Simulation summary

Zr$_2$HfS$_3$Se$_3$ (space group R3, #146), 2D sheet, 2-layer; HISS+SOC; CBM effective mass: 0.44 m_0
Bi$_2$Sr$_4$O (space group I4/mmm, #139); PBEsol; CBM effective mass: 0.18 m_0
In2Se3S2 (space group Cm); MS-PBEl; CBM effective mass: 0.23 m_0
CdI2-type SiS$_2$, 2D sheet, 3-layer; rMS-RPBEl; CBM effective mass: 0.27 m_0
Ga$_2$In$_2$Se$_5$Te (space group Cm, #8); r2SCAN+D4; CBM effective mass: 0.14 m_0
AlGa$_3$Sc$_2$N$_6$ (space group Cmmm, #65); r2SCAN+rVV10; CBM effective mass: 0.27 m_0
BiCaS$_2$Cl (space group C2/m, #12); BEEF-vdW; CBM effective mass: 0.41 m_0
BiSb$_3$Te$_6$ (space group Pm, #6), 2D sheet, thickness 1 layer; rev-vdW-DF2; CBM effective mass: 0.09 m_0
Zn2Ga2N2SO (space group Pm); PBEsol (remark: doubtful: the gap is so narrow that the bands may be inverted); CBM effective mass: 0.12 m_0
YNbO4 (space group P2/c); r2SCAN; CBM effective mass: 1.93 m_0
SrCaGeS4 (space group Fdd2); GLLB-SC; CBM effective mass: 0.60 m_0
CdMgCa$_2$Sr$_2$P$_4$ (space group Cm, #8); r2SCAN; CBM effective mass: 0.38 m_0
Cd$_2$Si$_2$PAs$_3$ (space group C2, #5); LDA; CBM effective mass: 0.08 m_0
Zr$_2$SrBaO$_6$ (space group Imm2, #44); WC; CBM effective mass: 0.64 m_0
InAlGe$_2$O$_7$ (space group Imma, #74); r2SCAN; CBM effective mass: 0.27 m_0
Fr$_2$HCl (space group R$\bar{3}$m, #166); r2SCAN+SOC; CBM effective mass: 0.46 m_0